Task: estimate the HSE06-D3(BJ)//r2SCAN+rVV10 with a ωB97M-V cluster correction result for the reaction O-SiH2Me* + H2O → O-SiHMe(OH)* + H2 (co-reactant's ligand exchange; following O-H* + SiH3Me → O-SiH2Me* + H2; the grafted Si is bonded to one O of the surface) on α-cristobalite SiO<sub>2</sub>(101) surface with 4.9 single silanol groups/nm² (in-plane supercell area of 1.63 nm²) (remark: r2SCAN+rVV10 missed its lab check on barriers).
Answer: activation energy E<sub>a</sub> measured from the adsorbed state 1.52 eV, barrier height measured from the separated reactants 0.86 eV and reverse activation energy relative to the adsorbed products 2.31 eV